Computed values

[transition-state theory on rev-vdW-DF2//r2SCAN+rVV10] W(110)-(2×1)-O (0.5 ML, threefold hollow sites), reaction MoO2Cl2 → MoO2Cl* + Cl* at a full inhibitor layer of aniline (bound by aniline → C6H6N* + ½ H2; 3.5 per nm²), less one molecule per cell,, 10 Pa gas pressure, 1.70 nm² cell (remark: not checked against measurements; an unconfirmed saddle; with estimated vibrations): log10 of the rate constant of the reaction from the adsorbed state in s⁻¹ (400 °C) = 9.4